Calculated properties

amorphous indium gallium oxide with an atomic In:Ga ratio of 1:1, In atom (bonded to 6 O; to 5 O without the defect; 3.73 Å from the defect) at interstitial H (charge -1; as a hydroxyl; nearest metals Ga at 2.6 Å, In at 2.6 Å, In at 2.6 Å, Ga at 3.1 Å and In at 3.2 Å) by LAK on r2SCAN geometries (remark: such values missed their lab check, which had only other elements; a learned potential made the glass; it may ionize in a larger cell; metals trap two of the electrons, and in HSE06 such forms are almost never as stable as charge +1; includes a lasting rearrangement of the glass) => ¹¹⁵In quadrupolar coupling constant C_Q 383 MHz